Computed values

Formula  Space group  System  Functional  Remark  Result
carbon  -  Si_C center in a sheet, with 5.56% silicon  HSE06  doubtful: the k-mesh, or the interpolation on it, may be too coarse  theoretical largest energy gap near the Fermi level 0.204 eV; theoretical highest occupied to lowest unoccupied eigenvalue gap 0.204 eV
gallium aluminum antimonide (GaAl₃Sb₄)  R3m  (112̄0) slab, film thickness 6.6 Å  PBE  -  specific surface energy 0.54 J/m2
intermetallic Rh₂NiPtPb₈  P422  -  PET-OMat-S (machine-learned potential)  -  volume 23.2 Å^3/atom
hafnium titanium nitride (HfTi₂N₃)  P3̄m1  -  optB88-vdW  -  density of states within about 0.4 eV of the Fermi energy 0.361 states/eV per atom
In₂CO  R3m  N_O center, sublattice concentration 1/7  LDA  -  density of states within about 0.4 eV of the Fermi energy 0.181 states/eV per atom
cadmium mercury zinc selenide (Cd₂HgZn₂Se₅)  Cm  -  PBE  doubtful: the gap is so narrow that the bands may be inverted  electron band mass 0.04 m_e
WMo3S5Se3  Pm  -  LDA  doubtful: it includes the strain energy of another functional's geometry  E_f -0.93 eV atom⁻¹
gallium aluminum nitride (GaAlN₂)  Cm  (010) slab, film thickness 4.8 Å  HSE06@PBE  -  CBM depth below vacuum 3.56 eV